First-principles data

[r2SCAN meta-GGA] an As dangling bond (backed by one As, one Ga and one In) with added NH2 near the interface of Al2O3 on As-terminated In0.5Ga0.5As(001), 1.3 Å into the In0.5Ga0.5As from interface 2, the lower As-terminated (001) face of In0.5Ga0.5As against Al2O3 (remark: one site in one model; the passivant also bonds to other atoms; its depth differs with its charge; this method missed its lab check): N-H bond length (charge state 0) = 1.033 Å, harmonic N-H stretch wavenumber (charge state 0) = 3178 cm-1, anharmonic N-H stretch wavenumber (charge state 0) = 2938 cm-1, harmonic N-D stretch wavenumber (charge state 0) = 2322 cm-1, anharmonic N-D stretch wavenumber (charge state 0) = 2195 cm-1
[r2SCAN meta-GGA] a regular Si-Si bond with added NH near the interface of SiO2 on Si0.75Ge0.25(001) strained to Si, 1.6 Å into the Si0.75Ge0.25 from interface 1 (remark: one site in one model; this method missed its lab check): N-H bond length (charge state 0) = 1.014 Å, harmonic N-H stretch wavenumber (charge state 0) = 3507 cm-1, anharmonic N-H stretch wavenumber (charge state 0) = 3356 cm-1, harmonic N-D stretch wavenumber (charge state 0) = 2563 cm-1, anharmonic N-D stretch wavenumber (charge state 0) = 2482 cm-1